Crystal & Space group & Method & Result \\
\hline
BaCN$_2$ (barium cyanamide) & R$\bar{3}$m, no. 166 & DFT-PBEsol & c$_{33}$ 95.01 GPa; c$_{44}$ 2.49 GPa; VRH Poisson's ratio 0.419 \\
Ta2Ru3Al & P4/mmm & DFT-PBEsol & c$_{33}$ 383.1 GPa; c$_{44}$ 106.3 GPa; unscreened plasma energy averaged over polarisation directions 3.990 eV; intraband plasma energy for polarisation parallel to the basal plane 4.777 eV; free-carrier plasma energy in the c direction 1.458 eV; direction-averaged resistivity scaling figure of merit (ρ$_{0λ}$) 12.19 10⁻¹⁶ Ω m² \\
ZrTiSi & I4/mmm, no. 139 & DFT-PBEsol & c$_{33}$ 302.7 GPa; c$_{44}$ 90.29 GPa; VRH Poisson's ratio 0.288 \\
NaBaLaI6 & P3 & DFT-PBEsol & c$_{33}$ 32.52 GPa; c$_{44}$ 17.24 GPa; VRH Poisson's ratio 0.307; polycrystalline longitudinal sound velocity 2.745 km/s; transverse elastic wave velocity in the polycrystal 1.449 km/s; Debye temperature from elastic wave velocities 145.1 K \\
Ba$_4$AsBiO & I4mm, no. 107 & HISS & c$_{33}$ 63.75 GPa; c$_{44}$ 18.64 GPa; maximum zone-centre vibrational frequency of the computational cell 277.1 cm-1; VRH Poisson's ratio 0.261; polycrystalline longitudinal sound velocity 3.365 km/s; transverse elastic wave velocity in the polycrystal 1.913 km/s \\
AgZnAsO$_4$ & I$\bar{4}$, no. 82 & DFT-PBEsol & c$_{33}$ 39.15 GPa; c$_{44}$ 19.75 GPa; VRH Poisson's ratio 0.353; polycrystalline longitudinal sound velocity 3.591 km/s; transverse elastic wave velocity in the polycrystal 1.710 km/s; Debye temperature from elastic wave velocities 234.7 K \\
Ti$_2$V$_2$W$_3$ & R$\bar{3}$m, no. 166 & DFT-PBEsol & c$_{33}$ 305.0 GPa; c$_{44}$ 72.96 GPa; VRH Poisson's ratio 0.359; polycrystalline longitudinal sound velocity 5.108 km/s; transverse elastic wave velocity in the polycrystal 2.395 km/s; Debye temperature from elastic wave velocities 326.2 K \\
CsAgSe & P4/nmm & SG4 & c$_{33}$ 22.79 GPa; c$_{44}$ 9.71 GPa; VRH Poisson's ratio 0.252; polycrystalline longitudinal sound velocity 2.393 km/s; transverse elastic wave velocity in the polycrystal 1.379 km/s; Debye temperature from elastic wave velocities 147.7 K \\